Simulation summary

gas-phase dissociative ionization e⁻ + ZrCp(OH) → Zr(OH)⁺ + Cp + 2 e⁻ by PBE0-D3(BJ)//ωB97X-D3(BJ) (remark: not checked against measurements) -> thermodynamic threshold (T = 0 K) 10.73 eV
non-crystalline In–Ga–Zn oxide with [In]:[Ga]:[Zn] = 2:2:1, O atom (of a hydroxyl; neighbours Ga at 1.99 Å (which has 4 O), In at 2.24 Å (6 O), In at 2.25 Å (6 O); H at 0.988 Å; 0.99 Å from the defect) at interstitial H (charge +1; as a hydroxyl; nearest metals In at 2.6 Å, Ga at 2.6 Å, In at 2.7 Å, Ga at 2.7 Å and Ga at 3.0 Å) by LAK ΔSCF on r2SCAN geometries (remark: a learned potential made the glass; without the cell's charged background, about 0.2 eV higher per unit of positive charge) -> ΔBE(O 1s) relative to the O mean in the defect-free film 2.38 eV
O atom transfer from adsorbed WO₂I to the Si-terminated (112) surface of tetragonal WSi₂, leaving WOI* by r2SCAN+rVV10//rev-vdW-DF2 (remark: the same calculation in rev-vdW-DF2 missed its lab check; the saddle has no imaginary mode on a rigid slab) -> forward barrier Ea,fwd, referenced to the adsorbed reactant 1.27 eV
CH₂ClCH₂Cl(g) + e⁻ → CH₂Cl⁻(g) + CH₂Cl(g), parent molecule: 1,2-dichloroethane by ωB97M-V//ωB97X-D3(BJ) (remark: not checked against measurements) -> thermodynamic threshold (T = 0 K) 3.01 eV
the gas-phase dissociative electron attachment e⁻ + MeOCH2CH2OMe → CH3OCH2CH2OCH2 + H⁻, parent molecule: 1,2-dimethoxyethane by B2GP-PLYP-D3(BJ)//ωB97X-D3(BJ) (remark: not checked against measurements) -> thermodynamic threshold (T = 0 K) 3.49 eV
reaction Al(iPr-amd)(CH3)* → Al(iPr-amd)* + CH3* on Al/Co-terminated CoAl(110), iPr-amd: N,N'-diisopropylacetamidinate by harmonic transition-state theory on rev-vdW-DF2 (remark: this method missed its lab check on barriers; no saddle, as the path falls straight to the products) -> log10(kf/s⁻¹) at 200 °C 11.3, log10(kf/s⁻¹) at 300 °C 11.5, log10(kf/s⁻¹) at 400 °C 11.7, base-10 logarithm of the per-site reverse rate constant in s⁻¹ at 300 °C and unit coverages 6.1
(2×1) Si(100) with one chlorine atom chemisorbed on each atom of the surface dimers, etch step (*Si)2(*SiCl)Si• + COF2(g) → (*Si)2(*SiCl)SiF + COF(g) (the dangling bond taking F from COF2), in-plane cell area of 1.18 nm² by HSE06-D3(BJ)//r2SCAN+rVV10 with a CCSD(T) cluster correction (remark: not checked against measurements) -> E(separated products) − E(separated reactants) -0.52 eV, adsorbed product complex energy with respect to the isolated reactants -0.67 eV, desorption energy of the gas-phase product 0.15 eV
Te-doped InP (F-43m, 6.25% of P sites substituted, 1.2×10²¹ cm⁻³), periodic dopant array, charge state q = 0, cell fixed to the undoped r2SCAN+rVV10 lattice, no SOC by LAK on r2SCAN geometries (remark: not checked against measurements) -> theoretical Eg (undoped host) 1.598 eV
reaction Rh(hfac)* → Rh(CF3C(O)CC(CF3)O)* + H* on Rh(211), hfac: hexafluoroacetylacetonate by r2SCAN+rVV10//rev-vdW-DF2 (remark: the same calculation in rev-vdW-DF2 missed its lab check; the slab's lower magnetic state isn't used) -> forward barrier Ea,fwd, referenced to the adsorbed reactant 0.98 eV
alpha-Al2O3 [R-3c], F on O's site next to Ga on Al's site, charge -1 by r2SCAN meta-GGA (remark: such values missed their lab check, which had only other elements) -> initial-state ΔBE(Al 2p) vs. defect-free crystal (single atom at r = 2.2 Å from defect center) -0.04 eV, initial-state ΔBE(Al 2p) vs. defect-free crystal (single atom at r = 2.3 Å from defect center) -0.01 eV, initial-state ΔBE(Al 2p) vs. defect-free crystal (single atom at r = 2.5 Å from defect center) 0.11 eV, initial-state ΔBE(Al 2p) vs. defect-free crystal (single atom at r = 3.4 Å from defect center) -0.76 eV, initial-state ΔBE(Al 2p) vs. defect-free crystal (single atom at r = 3.7 Å from defect center) -0.14 eV
clean β-Ga₂O₃(010), reaction Ga(acnac)2* + Hacnac(g) → Ga(acnac)3* + H* (on O) (acnac = 4-iminopent-2-en-2-olate) at a top Ga atom (originally bonded to 3 O), cell area 1.37 nm² by r2SCAN+rVV10 (remark: not checked against measurements; a state may be metastable; crowded by its periodic images; the surface is metastable, as it has a lower form) -> ΔE_uptake of the ligand -1.08 eV
gas-phase dissociative ionization e⁻ + Ti(SiMe3)Cl3 → Ti(SiMe3)Cl2 + Cl⁺ + 2 e⁻ by ωB97M-V//ωB97X-D3(BJ) (remark: not checked against measurements) -> thermodynamic threshold (T = 0 K) 17.38 eV